DFT results

| Crystal | Space group | System | Theory | Typical Ge–Ge NN distance [Å] | Typical nearest-neighbor distance from Ge to Ru [Å] | Typical Ru–Ru NN distance [Å] |
|---|---|---|---|---|---|---|
| ruthenium | P6₃/mmc, no. 194 | Ge randomly substituted for Ru, defect-to-lattice-site ratio 3.1:100 | PBEsol | 3.74 | 2.63 | 2.61 |